DFT results

compound; symmetry; system; method; remark; result
SnSi5N8; F-43m; -; MVS; doubtful; hole eff. mass (directional harmonic avg.) 0.883 m_e
Sc₂MnTeO₈; Cmmm; antiferromagnetic order between adjacent (001) planes; PBEsol; -; "highest spin magnetic moment among all atomic sites 2.722 μ_B; median of the energy distribution of optical transitions 5.552 eV; energy difference ΔE with respect to the ferromagnetically initialised state -1.95 meV per Mn atom"
CdZnPbSe₄; I4̄; -; PET-OMat-S (machine-learned potential); -; "elastic stiffness c44 20.03 GPa; Voigt-Reuss-Hill Poisson ratio ν_VRH 0.258; vL (polycrystal) 2.770 km/s; transverse acoustic velocity vT in polycrystalline form 1.583 km/s; Debye temperature derived from elastic moduli 169.7 K"
VBSbO; P4/nmm; on the lattice of VBAsO; PBEsol+DMFT; -; calculated VBM–CBM gap 0.0 eV
PdIn₅; P4/mmm; uniaxial strain ε = +1.5% along [110]; r2SCAN+rVV10; -; calculated VBM–CBM gap 0.0 eV
Sr₃Fe₂O₄F₂; I4/mmm; -; HSEsol; -; magnetic moment 0.7 μB per atom
CoPd₂Pt₄; R3m; -; MACE-MPA-0 (machine-learned potential); without LO-TO splitting; highest-frequency Γ mode without LO–TO splitting 235 1/cm
NiVGe; I4/mmm; in the TiVGe lattice; LDA; -; near-Fermi-level density of states (DOS, window half-width ≈ 0.2 eV) 0.958 states/eV per atom
MgVN₂; R3̄m; magnetic ordering: ferromagnetic; PBEsol; -; "transverse acoustic velocity vT in polycrystalline form 5.958 km/s; Debye temperature derived from elastic moduli 941.3 K"
ordered In₀.₈Ga₀.₂P₀.₈As₀.₂; R3m; -; SOGGA11; -; formation energy per atom -0.2 eV atom⁻¹
Ir₇In; Fm3̄m; -; SevenNet-0 (machine-learned potential); without LO-TO splitting; highest-frequency Γ mode without LO–TO splitting 181 1/cm
Zr₃Au₂In; P4/mmm; uniaxial strain ε = +2% along [001]; LDA; -; calculated VBM–CBM gap 0.0 eV